Simulation summary

- PbMnF$_{6}$ (Fm$\bar{3}$m): r2SCAN+U magnetic moment 0.00 μ_B/atom
- FeRh$_{2}$IrO$_{8}$ (Cmmm): r2SCAN+U magnetic moment 0.00 μ_B/atom
- Y$_{2}$MnS$_{4}$ (Cmc2$_{1}$): DFT (r2SCAN) magnetic moment 0.00 μ_B/atom
- Ni$_{2}$IrPd (P4/mmm): DFT (r2SCAN) magnetic moment 0.00 μ_B/atom
- spinel AgInCr$_{4}$S$_{8}$: DFT (r2SCAN) magnetic moment 0.86 μ_B/atom
- NiV$_{2}$O$_{6}$ (P4$_{2}$/mnm): r2SCAN+U magnetic moment 0.00 μ_B/atom
- K$_{2}$VW$_{3}$O$_{12}$ (C2/m): r2SCAN+U magnetic moment 0.00 μ_B/atom
- Fe$_{5}$Co$_{3}$ (Pmmm): DFT (r2SCAN) magnetic moment 2.40 μ_B/atom